Calculated properties

CrNi4Cu [P4/mmm] by r²SCAN => electronic DOS at the Fermi energy 1.07 per eV per atom
BaGe2O5 [Cmce] by HSE06 => calculated E_gap 3.91 eV